| Compound | Symmetry | System | Theory | Remark | Result |
|---|---|---|---|---|---|
| Mo(C$_{6}$H$_{6}$)$_{2}$ adsorbed on diamond(100)-(2×1) with one H on each dimer atom | - | undissociated, 0.99 molecules/nm² | rev-vdW-DF2//r2SCAN+rVV10 | not checked against measurements | E$_{slab}$+ads − E$_{slab}$ − E$_{ads}$,free -0.42 eV |
| amorphous indium gallium zinc oxide with an atomic ratio of In:Ga:Zn = 1:1:2 | - | O atom (bonded to 1 In, 1 Ga and 1 Zn; 3.65 Å from the defect) at interstitial H (charge -1; as H on metal; nearest metals In at 1.8 Å, In at 2.0 Å, In at 2.9 Å, Zn at 3.0 Å and Zn at 3.0 Å) | HSE06 on r2SCAN geometries | such values missed their lab check; a learned potential made the glass; usually not the lowest form at this charge; includes a lasting rearrangement of the glass | ¹⁷O quadrupolar coupling constant C_Q 4.52 MHz |
| cubic BAs | No. 216 | Sb$_{B}$, charge-neutral | r2SCAN + T-matrix and Boltzmann transport | this method missed its lab check; rough, as its electronic state depends on the k-points; rough, as an atom is too loosely held to be harmonic | lattice thermal conductivity κ$_{L}$ (300 K, 1e17 defects/cm³) 1410 W/m·K; κ$_{lat}$(300 K) at a defect concentration of 1×10¹⁸ cm⁻³ 1140 W/m·K; phonon thermal conductivity at room temperature and a defect density of 1 × 10¹⁹ cm⁻³ 447 W/m·K; lattice thermal conductivity at room temperature for a defect concentration of 1 × 10²⁰ cm⁻³ 87.8 W/m·K |
| CaIr3Si7 | R-3c | r2SCAN structure | HSE06 | - | ρ₀λ product along a (constant mean free path approximation) 26.9 ×10⁻¹⁶ Ω m²; c-axis ρ₀λ figure of merit in the constant-mean-free-path approximation 49.7 ×10⁻¹⁶ Ω m²; ρλ product (constant mean free path, from the direction-averaged conductivity) 31.8 ×10⁻¹⁶ Ω m² |
| interstitial oxygen in amorphous indium zinc oxide (In:Zn = 5:1) | - | peroxide dumbbell when relaxed at charge 0, O–In bonds of 2.13/2.21 Å at one end and 2.14/2.33/2.63 Å at the other | DD-PBE0 | a learned potential made the glass; not checked against measurements, and a related check on crystals missed; a single hole may be bound too weakly; one site in one model | (-1/0) CTL below the CBM 0.15 eV; (-2/-1) CTL below the CBM 1.15 eV; (-1/0) CTL above the VBM 2.24 eV; (-2/-1) CTL above the VBM 1.24 eV |
| amorphous HfO$_{2}$ with 6.7 OH per 100 Å² of surface | - | reaction PhSH → SPh* + H* (by S-H scission; PhSH = benzenethiol), 1.19 nm² surface unit cell, gas-phase pressure of 10 Pa | transition-state theory on rev-vdW-DF2//r2SCAN+rVV10 | this method missed its lab check on sticking probabilities; one patch of a glass that a learned potential made; with estimated vibrations | log10(k/s⁻¹) from the adsorbed state at 250 °C 12.2 |
| SiHMe3 adsorbed on Ge(100)-(2×1), with one H on each dimer atom | - | undissociated, 0.78 molecules/nm² | HSE06-D3//r2SCAN+rVV10 | not checked against measurements | E$_{slab}$+ads − E$_{slab}$ − E$_{ads}$,free -0.45 eV |
| MoSi$_{2}$ | No. 139 | stacking fault on (110), fault vector 1/4[1$\bar{1}$1], 3% compressive strain normal to the plane, including work against the constant stress | r2SCAN | this method missed its lab check | planar fault energy 186 mJ/m² |
| H-passivated Si(111) | - | reaction Si3H8(g) + H* → SiH3* + Si2H6(g) (exchange with a surface group; the molecule's Si atom gives one of its own H atoms to the leaving group, and takes the surface's) at a surface Si atom, periodic surface cell, 1.15 nm² | HSE06-D3(BJ)//r2SCAN+rVV10 | not checked against measurements; a higher saddle may lie on the way | E$_{a}$ from the adsorbed state 1.75 eV; energy of the transition state above the separated reactants 1.28 eV; reverse barrier from the adsorbed products 2.00 eV; overall reaction barrier, maximum energy rise from any state to a subsequent state, including product desorption 1.75 eV |
| B-doped wurtzite Al$_{0.75}$Sc$_{0.25}$N with B on 8.33% of cation sites | - | (0001) epitaxial film, biaxial strain of -2%, alloy modelled by one Al$_{32}$Sc$_{12}$B$_{4}$N$_{48}$ SQS, spatially uniform P reversal passing through hexagonal BN-like layers | LDA | - | P$_{s}$ = ΔP/2 along the c axis 131.8 μC cm⁻² |
| bare W(110) | - | bis(ethylbenzene)molybdenum adsorbed on a full inhibitor layer of butanethiol (bound by BuSH → C4H9* + S* + ½ H2; 2.7 per nm²), 1.48 nm² cell | optB88-vdW//r2SCAN+rVV10 | not checked against measurements; a structure isn't fully relaxed | energy change on adsorption of the intact molecule (negative if bound) -1.16 eV |
| SiC | P63mc | 4H polytype, in biaxial tension in (0001), equal strains in the plane, free along its normal | RPBE | - | in-plane Cauchy stress (σ$_{1}$ + σ$_{2}$)/2 under 0.8% biaxial strain 4.37 GPa; in-plane Cauchy stress (σ$_{1}$ + σ$_{2}$)/2 under 2% biaxial strain 10.3 GPa; in-plane Cauchy stress (σ$_{1}$ + σ$_{2}$)/2 under 4% biaxial strain 18.9 GPa; in-plane Cauchy stress (σ$_{1}$ + σ$_{2}$)/2 under 6% biaxial strain 25.9 GPa; in-plane Cauchy stress (σ$_{1}$ + σ$_{2}$)/2 under 8% biaxial strain 31.4 GPa; in-plane Cauchy stress (σ$_{1}$ + σ$_{2}$)/2 under 10% biaxial strain 35.6 GPa |
| fcc-Al(100) + 1 C adatom/cell | - | surface area per cell: 128 Å² | r2SCAN | - | average Al–C bond length between deposited atoms and the substrate 2.06 Å |
| β-Si$_{3}$N$_{4}$(0001) (Cl: 6.0 nm⁻², NH: 6.0 nm⁻²) | - | etch step (*N)2(*NH)SiCl + HF(g) → (*N)2(*NH)SiF + HCl(g) (HF replacing Cl), supercell cross-section 1.50 nm² | HSE06-D3(BJ)//r2SCAN+rVV10 | one edge is a state of the slab's back | lowest unoccupied energy level of the slab relative to vacuum after the reaction step and removal of any gaseous product -2.09 eV |
| sinoite (Si$_{2}$N$_{2}$O) | - | V$_{N}$, most stable geometry for each charge state | r2SCAN | not checked against measurements | minimum principal component of the elastic dipole tensor, charge state +1, Fermi level at the valence band maximum (positive for expansion) -11.3 eV; P$_{2}$ (principal elastic dipole components ordered P$_{1}$ ≤ P$_{2}$ ≤ P$_{3}$, positive = expansive), q = +1, E$_{F}$ = E$_{VBM}$ -7.2 eV; maximum eigenvalue of the elastic dipole tensor P$_{ij}$ for q = +1 and E$_{F}$ = E$_{VBM}$ (positive = expansive) -2.9 eV |
| O-covered Ir(111) (0.25 ML, fcc sites, 2×2) | - | C atom (in CH3In; bonded to 3 H and In) of reacted InMe3 (split into CH3In (on Ir) and 2 × CH3 (on Ir)), adsorbate coverage of 0.98 per nm² | r2SCAN+rVV10 | other products may be lower | C–H bond length 1.09 Å; C–In bond length 2.13 Å; height above the topmost non-hydrogen atom of the adsorbate-free surface 3.1 Å |